First-principles data

Sc4MgAg (P4/mmm) was studied in DFT (r2SCAN), where its interband ε2 (0.5 eV) equals 64, its interband ε2 (0.75 eV) equals 37, its interband ε2 (1 eV) equals 29, its interband ε2 (1.25 eV) equals 21, its interband ε2 (1.5 eV) equals 17 and its interband ε2 (2 eV) equals 18.

Within DFT (r2SCAN), CuZnP2O7 (P-1) is found to have a bulk over shear modulus of 2.36, a longitudinal sound speed of 6.83 km/s, a transverse sound speed of 3.55 km/s, a mean sound speed of 3.98 km/s, a Debye temperature of 536 K and a minimum lattice thermal conductivity of 1.6 W/(m K).

GaCuPdMg (F-43m) was studied in DFT (r2SCAN), where its mean Bader charge (Mg) equals 1.61 e, its mean Bader charge (Pd) equals -1.22 e, its mean Bader charge (Cu) equals -0.45 e and its mean Bader charge (Ga) equals 0.07 e.

Within DFT (r2SCAN), Ba2Rh4InSn (P-3m1) is found to have a formation energy of -0.45 eV per atom.